Computed values

BaSrNb2O6 (space group No. 225), at a pressure of 5 GPa | r2SCAN meta-GGA | cell volume per atom 13.1 Å³/atom
NbRhAl2 (space group P4/mmm) | PBEsol+DMFT | long-time d-shell moment in the paramagnet (maximum over sites) 0.096 μB | largest instantaneous d-shell magnetic moment 1.713 μB | quasi-particle mass in units of the bare band mass 1.091
NaCaLuH6 (space group No. 174) | HSE06 hybrid DFT | theoretical direct gap E_g,dir 4.777 eV
ScHfIrAg (space group F-43m) | BLYP+SOC | formation energy from the elements -0.63 eV/atom
Cu2GaAlO4 (space group No. 58) | GGA-PBEsol | formation energy from the elements -1.74 eV/atom
ZnGa2Se3Te (space group No. 1) | r2SCAN meta-GGA | density 5.218 g/cm^3 | average nearest-neighbor distance 2.462 angstrom | unit cell dimension a 5.678 angstrom | cell parameter along the b axis 5.711 angstrom | c lattice constant 6.799 angstrom | average bond length from Ga to its 4 closest atoms 2.477 angstrom
Sn6SiC (space group No. 156), under biaxial strain of +0.75% in the (0001) plane | GFN1-xTB (tight binding) | energy relative to the unstrained structure 0.693 meV atom⁻¹ | mean biaxial stress (tension positive) 0.462 GPa
V2Co3 (space group I4/mmm), at 8 GPa | r2SCAN meta-GGA | magnetic moment per atom 0.43 μB per atom
Ca2Zn4AlGa3 (space group No. 21) | optB86b-vdW (remark: doubtful: it includes the strain energy of another functional's geometry) | formation energy from the elements -0.34 eV/atom
ordered Sr0.8Ca0.2Te (space group No. 139) | r2SCAN meta-GGA | hole effective mass (harmonic mean over directions) 0.383 m₀
Li4CuBr5 (space group No. 160) | vdW-DF-cx | conduction-band effective mass 0.35 m₀
CsAg2RhF6 (space group R-3) | GGA-PBEsol | formation energy from the elements -1.53 eV/atom
AgAlS2 (space group No. 156) | DFT-LDA (remark: without LO-TO splitting) | top zone-centre optical mode 453 cm⁻¹
Sb2STeSe (space group No. 10) | r2SCAN+D4 | mixing enthalpy with respect to R-3m Sb2STe2 and R-3m Sb2SSe2 2.885 meV atom⁻¹
Ca2SrMg (space group No. 65) | HSE06 hybrid DFT | theoretical band gap 0.00 eV
ordered Ta0.25Nb0.75Pd2 (space group No. 12) | r2SCAN meta-GGA | electronic DOS in a window of about ±0.4 eV centered on the Fermi energy 0.600 states/eV per atom | Γ-point frequency of the computational cell's topmost phonon branch 219.6 cm⁻¹ | mixing enthalpy with respect to Immm TaPd2 and Immm NbPd2 0.460 meV atom⁻¹
Nb4GeC2Sb (space group P-6m2) | GGA-PBEsol (remark: without LO-TO splitting) | top zone-centre optical mode 628 cm⁻¹
AlBAs2 (space group No. 115), under biaxial strain of +0.5% in the (001) plane | GGA-PBEsol | energy relative to the unstrained structure 0.468 meV atom⁻¹ | mean biaxial stress (tension positive) 0.841 GPa
titanite-type CaGe2O5 (space group No. 15), uniaxial strain ε = -3% along [010] | r2SCAN meta-GGA (remark: without LO-TO splitting) | top zone-centre optical mode 889 cm⁻¹
IrPdGe (space group No. 189) | SevenNet-l3i5 (machine-learned potential) | formation energy from the elements -0.32 eV/atom
AlGa3Te6 (space group P1) | r2SCAN meta-GGA | theoretical direct gap E_g,dir 1.091 eV
NbW2 (space group No. 12) | GGA-PBEsol | softest optical mode frequency at q = 0 (negative if unstable) 151.3 cm⁻¹
ScTi2InC (space group No. 123) | SOGGA | softest optical mode frequency at q = 0 (negative if unstable) 144.7 cm⁻¹
BaPdAlSi2 (space group I4mm) | SevenNet-l3i5 (machine-learned potential) | formation energy from the elements -0.54 eV/atom